PET-OMat-S (machine-learned potential) predicts that FePtNi2 (space group I4/mmm) has an elastic stiffness c44 of 145.1 GPa, a Hill-averaged Poisson ratio of 0.261, a speed of sound (longitudinal, polycrystalline) of 4.952 km s⁻¹, a speed of sound (shear waves, polycrystal) of 2.818 km s⁻¹ and an elastic Debye temperature θD of 408.2 K. SevenNet-0 (machine-learned potential) predicts that IrKF₆ (space group R-3m) has an elastic stiffness c44 of 4.63 GPa, a Hill-averaged Poisson ratio of 0.405, a speed of sound (longitudinal, polycrystalline) of 2.174 km s⁻¹, a speed of sound (shear waves, polycrystal) of 0.870 km s⁻¹ and an elastic Debye temperature θD of 116.2 K. PET-OMAD-S (machine-learned potential) predicts that Hf2MoIn (space group P4/mmm) has an elastic stiffness c44 of 66.64 GPa, a Hill-averaged Poisson ratio of 0.319, a speed of sound (longitudinal, polycrystalline) of 3.907 km s⁻¹, a speed of sound (shear waves, polycrystal) of 2.014 km s⁻¹ and an elastic Debye temperature θD of 249.2 K. HSE06 gives YCaPS (space group R3m) an elastic stiffness c44 of 52.76 GPa, a Hill-averaged Poisson ratio of 0.214, a speed of sound (longitudinal, polycrystalline) of 6.294 km s⁻¹, a speed of sound (shear waves, polycrystal) of 3.797 km s⁻¹ and an elastic Debye temperature θD of 437.8 K.